- the gas-phase abstraction MoI4 + CH3 → MoI3 + CH3I: ωB97X-D3(BJ) reacting Mo-I bond length in reactant 1 2.53 Å, BO_Mayer(Mo–I) of the reacting bond in reactant 1 1.28, Hirshfeld charge of Mo in the first reactant 0.34 e
- gas-phase ligand-exchange reaction MoOF4 + SiH2I2 → MoOF3I + SiH2FI: ωB97X-D3(BJ) Mo-I distance (new bond, first product) 2.60 Å, MBO(Mo–I) for the new bond in the first product 1.21, Hirshfeld stockholder charge on the first product's molybdenum atom 0.98 e, d(Si–F) of the new bond in the second product 1.60 Å, MBO(Si–F) for the new bond in the second product 1.11, Hirshfeld (stockholder) charge on the second product's Si atom 0.39 e